BaPb2As2O8 (P1) by HSE06@PBE -> computed band gap 4.66 eV
In2AlSbAs2 (P3m1), (11-20) surface, 8.7 Å film by DFT (PBE) -> E<sub>vac</sub> − E<sub>VBM</sub> 4.92 eV
In<sub>2</sub>NAs (Pmn2<sub>1</sub>) by DFT (r2SCAN) -> a-axis length 3.858 Å, b-axis lattice constant 6.942 Å, unit-cell edge length c 6.302 Å, crystallographic density D<sub>x</sub> 6.268 g/cm³, mean nearest-neighbour distance 2.290 Å, separation of the closest pair of atoms 2.178 Å
cubic Laves phase ScCo<sub>2</sub> by DFT (PBE) -> density of states N(E) averaged over approximately E<sub>F</sub> ± 0.4 eV 1.188 states/eV per atom, spin polarization near the Fermi level -42.70 %, maximum atom-resolved spin moment 1.076 Bohr magnetons
silver aluminum telluride (AgAlTe<sub>2</sub>) (Pm), substitutional Cd impurity at the Ag site (CdAg) (site 2 of 4), sublattice concentration 1/8 by DFT (PBE) -> density of states N(E) averaged over approximately E<sub>F</sub> ± 0.4 eV 0.429 states/eV per atom
Al4TeSeSO, sheet by PBEsol+D3(BJ) (remark: doubtful) -> electron affinity (EA) 4.27 eV
PbCdTe<sub>2</sub> (R-3m) by MACE-MPA-0 (machine-learned potential) -> elastic stiffness coefficient c<sub>44</sub> 18.11 GPa
ordered Ge<sub>0.5</sub>Si<sub>0.5</sub>O<sub>2</sub> (Pmn2<sub>1</sub>) by DFT (r2SCAN) -> directionally averaged hole effective mass (harmonic mean) 1.292 m0
beta-Si3N4 (P63/m), Ga substituting for Si, 1 in 12 by DFT-LDA -> a-axis length 7.643 Å, unit-cell edge length c 2.915 Å, average distance from the dopant site to its 4 nearest neighbors 1.859 Å, per-atom volume change ΔV/V<sub>0</sub> 2.122 %
potassium aluminum molybdate (KAlMo<sub>2</sub>O<sub>8</sub>) (P-3m1), (10-10) surface, film 9.7 angstroms in thickness by HSE06@PBE -> computed band gap 2.13 eV
Hf5NbN6 (C2/m), (100) surface, 9.5 Å film by DFT (PBEsol) -> density of states N(E) averaged over approximately E<sub>F</sub> ± 0.2 eV 0.501 states/eV per atom
PtS (P42/mmc), P substituting for S, 6.25% P by DFT (PBEsol) -> computed max. energy gap near E<sub>F</sub> 0.521 eV, computed ε(lowest unoccupied) − ε(highest occupied) 0.000 eV; vs expt.: undoped PtS (P42/mmc): optical gap 0.8 eV (298 K)
MoAs2 (C2/m), (100) surface, 15.8 Å film by DFT (PBEsol) -> vacuum work function 4.53 eV
TaNbC2 (P-6m2), (11-20) surface, 4.6 Å film by DFT (PBE) -> mean nearest-neighbour distance 2.108 Å, slab thickness between the outermost nuclei 2.821 Å, separation of the closest pair of atoms 2.051 Å
SnSi<sub>2</sub>Ge<sub>3</sub> (Pmn2<sub>1</sub>) by DFT (PBEsol) -> ΔH<sub>f</sub> 0.06 eV per atom
SiGe<sub>2</sub>N<sub>4</sub> (P2<sub>1</sub>/m), neutral Si-on-Ge antisite (SiGe) (site 2 of 2), 28 atoms/cell by DFT (PBE) -> computed max. energy gap near E<sub>F</sub> 2.888 eV, computed ε(lowest unoccupied) − ε(highest occupied) 2.888 eV